{"compound": "pristine Si0.5Ge0.5(100) with buckled dimers in a p(2×2) arrangement", "system": "surface Ge atom (bonded to 3 Si, and to Ta of the adsorbate; 0.4 Å below the adsorbate-free surface's top heavy atom) beside intact adsorbed TaCl5, adsorbate coverage of 0.82 per nm²", "method": "r²SCAN ΔSCF on r²SCAN+rVV10 geometries", "remark": "its lab check passed, but had no case like this; one random arrangement of the alloy; partly dissociated, with a bond stretched by over 18%; a 3p hole stands in for the 3d one", "Ge 3d5/2 binding energy (referenced to the vacuum level of the adsorbate-free surface, calibrated to one measured line) [eV]": 33.70, "EB(Ge 3d5/2) − EB(substrate Ge 3d5/2) [eV]": -0.22, "initial-state component of the Ge 3d5/2 binding energy shift with respect to the substrate line [eV]": -0.24, "final-state term of ΔEB(Ge 3d5/2) relative to the substrate peak [eV]": 0.02}
{"compound": "bare Ge(100), with buckled dimers (p(2×2))", "system": "surface Ge atom (bonded to 3 Ge, and to Si of the adsorbate; 0.5 Å below the adsorbate-free surface's top heavy atom) beside reacted SiI4 (split into I2Si (on Ge) and 2 × I (on Ge)), coverage 0.78 per nm²", "method": "HSE06 ΔSCF on r²SCAN+rVV10 geometries", "remark": "its lab check passed, but had no case like this; a 3p hole stands in for the 3d one; other products may be lower", "Ge 3d5/2 binding energy (referenced to the vacuum level of the adsorbate-free surface, calibrated to one measured line) [eV]": 33.60, "EB(Ge 3d5/2) − EB(substrate Ge 3d5/2) [eV]": -0.22}